- Gd3Bi5O12 (space group I-43m): DFT-r2SCAN Gd 5d orbital occupancy per atom 1.1, centre of gravity of the occupied Gd 5d states with respect to the top of the valence band -2.56 eV, Gd 4f orbital occupancy per atom 7.1, centre of gravity of the occupied Gd 4f states with respect to the top of the valence band -2.32 eV, Bi 6s orbital occupancy per atom 1.6, centre of gravity of the occupied Bi 6s states with respect to the top of the valence band -8.07 eV
- HoBi2O4I (space group P4/mmm): DFT-r2SCAN shear modulus 42.5 GPa, elastic modulus (E) 107 GPa, Poisson coefficient 0.26, volumetric mass density 8.75 g/cc, bulk modulus 67.3 GPa, A^U 1.3
- Mg2Ni4Si3 (space group No. 64): DFT-r2SCAN average QTAIM atomic volume of Mg 5.5 Å3, average QTAIM atomic volume of Ni 15.0 Å3, average QTAIM atomic volume of Si 14.7 Å3
- YbNi4Au (space group No. 216): DFT-r2SCAN volume 14 Å3/atom
- Ca3Te2 (space group No. 166): r²SCAN+rVV10 ρλ along the worst axis 699 ×10⁻¹⁶ Ω m²
- Rb2KAlP2 (space group No. 72): r²SCAN+rVV10 shifted to the HSE06 gap refractive index n (λ → ∞) 2.37, ε∞ 5.64, 589 nm refractive index 2.79, birefringence in the long-wavelength limit 0.052, birefringence Δn at 589 nm 0.243, direct absorption onset at α = 1 μm⁻¹ 2.14 eV
- Ra2CuHgO4 (space group P4/mmm): DFT-r2SCAN NN Cu–O separation 1.97 angstrom, NN Hg–O separation 1.97 angstrom, NN Ra–O separation 2.79 angstrom
- Ba2Pt2In (space group No. 15): DFT-r2SCAN L* 77, a* coordinate in CIELAB color space 0.00, b* coordinate in CIELAB colour space 12, C* 12